DFT results

r²SCAN run on Zr8Bi (Cmcm) finished: calculated density = 7.40 g cm⁻³, E_coh = 5.40 eV atom⁻¹, density of states at the Fermi level = 1.006 per eV per atom
r2SCAN+rVV10 run on Mn2Se3 (R-3) finished: calculated density = 5.50 g cm⁻³, formation energy ΔEcp relative to the most competing phases = 25 meV per atom, E_coh = 3.76 eV atom⁻¹, density of states at the Fermi level = 0.44 per eV per atom